Calculated properties

crystal; symmetry; system; method; result
BaCrSb2; I4/mmm; -2.25% uniaxial strain along [001], other dimensions held; PBEsol; net magnetic moment μ 0.0 Bohr magnetons per atom
Fe6CoNi; P4/mmm, tetragonal; -; PBE; volume 12 Å³ per atom